Relaxed structures from a DFT study of the gas-phase ligand exchange TaH(CH3)3Cl + BH3 → TaH2(CH3)3 + BH2Cl

They can include metastable forms and fragments. Learned potentials proposed many of the starting structures.

The reactants' complex (1 B, 3 C, 1 Cl, 13 H and 1 Ta atoms, singlet), relaxed in ωB97X-D3(BJ):
19
pbc="F F F"
Ta 0.253 -0.409 0.161
C -0.604 0.363 2.013
H -1.207 1.275 1.878
H 0.204 0.589 2.73
H -1.245 -0.407 2.475
C -1.821 -0.493 -0.429
H -2.179 0.552 -0.459
H -2.401 -1.012 0.351
H -2.024 -0.959 -1.402
C 1.15 1.553 0.095
H 1.634 1.767 1.061
H 0.319 2.272 -0.02
H 1.871 1.722 -0.716
Cl 1.214 -2.118 1.386
H 0.304 -1.851 -1.346
B 0.999 -0.966 -1.899
H 0.275 0.063 -1.801
H 1.908 -0.749 -1.064
H 1.35 -1.192 -3.014

An intermediate (1 B, 3 C, 1 Cl, 13 H and 1 Ta atoms, singlet), relaxed in ωB97X-D3(BJ):
19
pbc="F F F"
Ta -0.118 -0.309 -0.126
C 0.501 1.577 -0.966
H 0.153 2.377 -0.288
H -0.032 1.707 -1.925
H 1.577 1.714 -1.144
C -2.128 0.465 -0.204
H -2.817 -0.286 0.223
H -2.212 1.39 0.394
H -2.466 0.678 -1.231
C -0.23 -0.347 2.017
H -0.516 0.661 2.37
H -1.009 -1.06 2.339
H 0.719 -0.635 2.496
Cl 1.101 -2.594 0.285
H -0.91 -1.451 -1.204
B 2.032 -1.215 -0.621
H 1.224 -0.89 -1.538
H 2.036 -0.273 0.189
H 3.094 -1.512 -1.067
